| Compound | Theory | max. F-Si bond length (adsorbate) [Å] | d_Si–H of the adsorbed species [Å] |
|---|---|---|---|
| SiHF₃ on Co/Si-terminated CoSi₂(110) | rev-vdW-DF2 | 1.59 | 1.47 |